DFT results

formula  space group  system  theory  remark  result
orthorhombic Mo4Cr3  #65  W substitutional on Mo (W(Mo)) (14-fold site), 1 in 16  HSE06  -  substitution energy E_sub 0.1 eV
monoclinic LaPd6Cu6  #12  neutral interstitial N atom (N(i)), 26-atom cell  HSE06  -  density of states within about 0.4 eV of the Fermi energy 0.267 states/eV per atom
rhombohedral PbAt2  #166  atomically thin sheet, 2 layers  r2SCAN+rVV10  -  ionization energy 6.0 eV
tetragonal Sr2MgRhO6  #87  neutral O vacancy (V(O)) (6-fold site), 30-atom cell  PBEsol  not the ground state  density of states within about 0.4 eV of the Fermi energy 0.445 states/eV per atom; near-E_F spin polarization -21.72 %; total magnetic moment per cell 6.572 Bohr magnetons; maximum site-projected spin moment 0.970 Bohr magnetons
monoclinic Na3Mn2SbO6  #12  Zn substitutional on Mn (Zn(Mn)), 1 in 6  HSE06  -  lattice constant a 5.474 Å; b 9.447 Å; c 5.705 Å; mean distance between the dopant and its 6 nearest neighbours 2.173 Å; ΔV_atom/V_atom -0.773 %
orthorhombic TaAsSe  #71  -  AM05  -  density of states within about 0.4 eV of the Fermi energy 0.524 states/eV per atom
cubic MoCo2Al  #225  neutral antisite Mo on the Co sublattice (Mo(Co)), 32-atom cell, from the pure elements  PBEsol  -  E_form 0.4 eV
KFeAs  P4/nmm  -  mBEEF  -  density of states within about 0.4 eV of the Fermi energy 0.917 states/eV per atom; near-E_F spin polarization -30.27 %; maximum site-projected spin moment 2.374 Bohr magnetons
Na2Li2HfO4  C2/m  (001) surface, 18.4 Å film  HSE06  -  electron affinity (EA) 0.9 eV
monoclinic Co2Pt4CuAl  #8  -  HSE06  doubtful: it includes the strain energy of another functional's geometry  heat of formation -0.5 eV per atom
PtAuSn4  P4/mmm  -  PET-MAD-S 1.6 (machine-learned potential)  -  isotropic shear modulus μ (Hill approximation) 14.22 GPa; polycrystalline Young's modulus (Hill) 40.20 GPa; elastic constant C11 98.48 GPa; elastic constant C12 75.40 GPa; elastic constant C13 59.43 GPa; elastic constant C33 112.2 GPa
monoclinic Mg2Au4Sn  #12  Ag substitutional on Au (Ag(Au)) (next to 8 Au and 6 Mg), 1 in 24  r2SCAN  doubtful  density of states within about 0.4 eV of the Fermi energy 0.286 states/eV per atom
orthorhombic Ta2Ti3C5(010)  #71  8.7 Å film  r2SCAN+D3(BJ)-ATM  -  surface energy per unit area 2.0 J m-2
orthorhombic Sc6NiZn5(010)  #65  20.8 Å film  HSE06  doubtful: it includes the strain energy of another functional's geometry  surface energy per unit area 1.5 J m-2
trigonal Co2AgAl  #156  -  EAM (force field)  without LO-TO splitting  maximum zone-center phonon frequency (no LO-TO splitting) 294 cm-1
Sb2Si2O7  C2/m  -  evGW@r2SCAN  -  calculated band gap 4.3 eV
tetragonal Fr2MgH4  #139  neutral H self-interstitial (H(i)), 35-atom cell  r2SCANh  doubtful: differences from other cells or methods may come from unequal k-meshes, smearings or other settings  maximum site-projected spin moment 0.355 Bohr magnetons
tetragonal LaCu2(110)  #141  12.7 Å film  SG4  doubtful: it includes the strain energy of another functional's geometry  surface energy per unit area 1.1 J m-2
monoclinic MgHgCd2S4  #8  -  HSE06  -  average volume per atom 25 Å³/atom
cubic Rb6BiAsS8  #215  -  PBEsol  -  average electron effective mass 0.69 m_e
tetragonal Ca2Cu4ZnGe3  #115  neutral antisite Ge on the Ca sublattice (Ge(Ca)), 30-atom cell, from the pure elements  r2SCAN  -  E_form 3.4 eV
RuCo3  P-6m2  -  r2SCAN  -  density of states within about 0.4 eV of the Fermi energy 0.995 states/eV per atom; near-E_F spin polarization -31.94 %; maximum site-projected spin moment 1.927 Bohr magnetons
rhombohedral Mn2InTaO6  #146  -  HSE06  -  calculated widest gap in the density of states around E_F 3.705 eV; calculated ε(lowest unoccupied) − ε(highest occupied) 3.705 eV; maximum site-projected spin moment 4.393 Bohr magnetons
tetragonal K3OBr(100)  #127  10.9 Å film  HSE06  -  ionization energy 2.3 eV
orthorhombic Ca2CuNiSi4  #44  -  r2SCAN  -  density of states within about 0.4 eV of the Fermi energy 0.260 states/eV per atom; energy of mixing ΔE_mix (reference states: CaNiSi2 and CaCuSi2, both in space group P63/mmc) -11.70 meV per atom
monoclinic Hf3Zr3Al2C2  #8  -  HSE06  doubtful: it includes the strain energy of another functional's geometry  energy of mixing ΔE_mix (reference states: Zr3AlC and Hf3AlC, both in space group Cmcm) -0.392 meV per atom
cubic NbNiSn  #216  neutral Nb self-interstitial (Nb(i)), 24-atom cell, from the pure elements  PBEsol  -  E_form 1.8 eV
Mn4ZnGaC2  P-6m2  (11-20) surface, 7.1 Å film  PBEsol  -  nearest-neighbor distance averaged over all atoms 2.054 Å; film thickness (nucleus to nucleus) 5.723 Å; min. internuclear distance 1.844 Å
ZrIr2Si  -  thin film exposing the (001) face, about 10 Å thick (on the ordered crystal's own axes), with Ni for the outermost Ir  r2SCAN  -  density of states within about 0.2 eV of the Fermi energy 0.530 states/eV per atom
monoclinic K3BP2(110)  #15  12.3 Å film  HSE06  -  ionization energy 3.2 eV
trigonal WMoAl2N4(11-20)  #156  6.0 Å film  PBEsol+DMFT  -  long-time d-shell moment in the paramagnet (maximum over sites) 0.035 Bohr magnetons; highest instantaneous on-site magnetic moment of the d electrons 1.723 Bohr magnetons
orthorhombic Ba2Sr3Pd(100)  #71  4.4 Å film  HSE06  doubtful: it includes the strain energy of another functional's geometry  surface energy per unit area 0.4 J m-2